First-principles data

When a boron-for-silicon substitution neighboring a chlorine-for-carbon substitution in 4H-SiC (4H polytype, charge -1, spin 1/2, on the hexagonal site of C and the quasi-cubic site of Si, about C1 symmetry, nucleus: Si with 3 C at 1.83 to 1.84 Å and 1 Cl at 2.44 Å, with the most spin) is calculated with PBEsol on HSE06 geometries (remark: the isotropic part lacks core polarization), the ²⁹Si Fermi contact term is -96.5 MHz and the ²⁹Si anisotropic hyperfine parameter b (with A∥ = a + 2b) is -34.7 MHz. We ran DD-PBE0 on HSE06 geometries on Se on Si's site next to interstitial Cl in diamond cubic Si in Fd-3m (charge 0, spin 1/2, about Cs symmetry, nucleus: Si with 4 Si at 2.36 to 2.37 Å, 5.84 Å from the atom with the most spin, mean of 2 alike) (remark: probably depends on the cell's size; sensitive to the k-mesh; the isotropic part lacks core polarization) and found that its ²⁹Si Fermi contact term is -20.6 MHz and its ²⁹Si anisotropic hyperfine parameter b (with A∥ = a + 2b) is -0.19 MHz.